Calculated properties

crystal & space group & system & theory & remark & result \\
\hline
Al4AsGa2PSb4 & No. 156 & (0001)-plane biaxial strain: -2.4%, cell clamped out of plane & PBEsol+D3(BJ) & doubtful: it includes the strain energy of another functional's geometry & E(ε) − E(0) 0.461 meV per atom \\
Pb2GeSi5 & Cmm2 & +0.8% uniaxial strain along [001] & PBE & - & E(ε) − E(0) 0.360 meV per atom; uniaxial normal stress (compression negative) 0.580 GPa \\
PX-phase O3PbTi & - & (001)-plane biaxial strain: +3.6%, cell clamped out of plane & PBEsol & - & E(ε) − E(0) 11.17 meV per atom; average in-plane normal stress (+ tensile, − compressive) 3.222 GPa \\
SnSSe & R3m & +1.6% uniaxial strain along [1-100], other dimensions held & SevenNet-0 (machine-learned potential) & - & E(ε) − E(0) 1.028 meV per atom; uniaxial normal stress (compression negative) 0.769 GPa \\
Si3Sn & No. 115 & +0.75% [110] uniaxial strain & PBE & - & E(ε) − E(0) 0.374 meV per atom; uniaxial normal stress (compression negative) 0.683 GPa \\
In4S5Se & No. 5 & (010) plane strained biaxially by +2.4% & PBE & - & E(ε) − E(0) 6.470 meV per atom; average in-plane normal stress (+ tensile, − compressive) 1.968 GPa \\
Au & Fm-3m & +1.6% biaxial strain in the (001) plane, other dimensions held & PET-OMAD-S (machine-learned potential) & - & E(ε) − E(0) 8.559 meV per atom; average in-plane normal stress (+ tensile, − compressive) 4.844 GPa \\
Ge7Si2Sn & No. 160 & (0001)-plane biaxial strain: +2.25%, cell clamped out of plane & PET-OMat-S (machine-learned potential) & - & E(ε) − E(0) 10.48 meV per atom; average in-plane normal stress (+ tensile, − compressive) 2.905 GPa \\
AlAsIn2Sb2 & No. 156 & (0001)-plane biaxial strain: +3%, cell clamped out of plane & r2SCAN+rVV10 & - & E(ε) − E(0) 20.38 meV per atom; average in-plane normal stress (+ tensile, − compressive) 3.346 GPa \\
Mo2S3Se & No. 156 & [11-20]–[0001] shear strain: +1.2% & PET-OMAD-S+D3(BJ) (machine-learned potential) & - & E(ε) − E(0) 0.187 meV per atom; tangential stress 0.299 GPa \\
SiO2 & P6222 & -1.2% uniaxial strain along [1-100] & PBEsol & - & E(ε) − E(0) 0.853 meV per atom; uniaxial normal stress (compression negative) -1.444 GPa \\
GeN8Si5 & No. 82 & -1% [110] uniaxial strain & PET-MAD-S 1.6 (machine-learned potential) & - & E(ε) − E(0) 1.132 meV per atom; uniaxial normal stress (compression negative) -3.771 GPa \\
As2B5P3 & No. 160 & +3% [0001] uniaxial strain, lateral dimensions fixed & PET-OMAD-S (machine-learned potential) & - & E(ε) − E(0) 11.51 meV per atom; uniaxial normal stress (compression negative) 9.586 GPa \\
AlCu2GaO4 & No. 164 & -1% [0001] uniaxial strain & PET-MAD-S 1.6+D3(BJ) (machine-learned potential) & - & E(ε) − E(0) 1.710 meV per atom; uniaxial normal stress (compression negative) -5.279 GPa \\
RbLaAsCl & R3m & +1% biaxial strain in the (0001) plane, other dimensions held & PBEsol & - & E(ε) − E(0) 1.375 meV per atom; average in-plane normal stress (+ tensile, − compressive) 0.731 GPa \\
SnGe2SiO8 & Immm & +4.5% uniaxial strain along [001] & rigid-ion Morse (force field) & - & E(ε) − E(0) 20.29 meV per atom; uniaxial normal stress (compression negative) 14.01 GPa \\
FeLi2MnO4 & No. 119 & -2% [110] uniaxial strain & PET-OMat-S (machine-learned potential) & - & E(ε) − E(0) 2.781 meV per atom; uniaxial normal stress (compression negative) -4.683 GPa \\
CN3Nb2Ta2 & No. 156 & (0001) plane strained biaxially by +1% & PET-OMat-S (machine-learned potential) & - & E(ε) − E(0) 4.133 meV per atom; average in-plane normal stress (+ tensile, − compressive) 6.029 GPa \\
Ge8SSe7 & No. 6 & (001) plane strained biaxially by +2.4% & rev-vdW-DF2 & - & E(ε) − E(0) 7.083 meV per atom; average in-plane normal stress (+ tensile, − compressive) 1.968 GPa \\
Mg3S7SeZn5 & No. 156 & (11-20) plane strained biaxially by -1% & PET-OMat-S (machine-learned potential) & - & E(ε) − E(0) 1.462 meV per atom; average in-plane normal stress (+ tensile, − compressive) -1.061 GPa \\
B11 CuTi & - & (100) plane strained biaxially by +1% & PET-OMat-S (machine-learned potential) & - & E(ε) − E(0) 1.361 meV per atom; average in-plane normal stress (+ tensile, − compressive) 1.436 GPa \\
InNaO & No. 123 & (110) plane strained biaxially by +1.5% & PET-MAD-S 1.6 (machine-learned potential) & - & E(ε) − E(0) 3.906 meV per atom; average in-plane normal stress (+ tensile, − compressive) 2.450 GPa \\
HfO5Ti2 & No. 8 & (001) plane strained biaxially by -1.2% & PBE & doubtful: it includes the strain energy of another functional's geometry & E(ε) − E(0) 11.14 meV per atom \\
NbO5Ta & No. 31 & (001) plane strained biaxially by -3% & LDA & doubtful & E(ε) − E(0) 29.35 meV per atom \\
Ce2SrPbO6 & R3 & -1% biaxial strain in the (11-20) plane & MACE-MPA-0 (machine-learned potential) & - & E(ε) − E(0) 1.323 meV per atom; average in-plane normal stress (+ tensile, − compressive) -1.285 GPa \\
dolomite-type BaB2TiO6 & R-3 & +2% uniaxial strain along [0001] & PBEsol & - & E(ε) − E(0) 0.608 meV per atom; uniaxial normal stress (compression negative) 1.086 GPa \\
Ca2F6Sr & No. 139 & +1.5% [100] uniaxial strain & PET-OMAD-S (machine-learned potential) & - & E(ε) − E(0) 0.946 meV per atom; uniaxial normal stress (compression negative) 1.400 GPa \\
ZrTiO4 & Cmmm & +1.2% biaxial strain in the (001) plane & LDA & - & E(ε) − E(0) 3.490 meV per atom; average in-plane normal stress (+ tensile, − compressive) 4.401 GPa \\
AgCuCd & Imma & -1.5% uniaxial strain along [001] & PET-OMat-S (machine-learned potential) & - & E(ε) − E(0) 0.460 meV per atom; uniaxial normal stress (compression negative) -0.596 GPa \\
TiNb2TaC4 & P2/m & +1.5% uniaxial strain along [100] & MACE-MPA-0 (machine-learned potential) & - & E(ε) − E(0) 3.580 meV per atom; uniaxial normal stress (compression negative) 6.895 GPa \\
NiRuSi2 & No. 4 & (001)-plane biaxial strain: -3.6%, cell clamped out of plane & PET-OMat-S+D3(BJ) (machine-learned potential) & - & E(ε) − E(0) 57.57 meV per atom; average in-plane normal stress (+ tensile, − compressive) -24.05 GPa \\
GeNiPt & No. 6 & +2% [001] uniaxial strain, lateral dimensions fixed & SevenNet-0 (machine-learned potential) & - & E(ε) − E(0) 3.031 meV per atom; uniaxial normal stress (compression negative) 3.386 GPa \\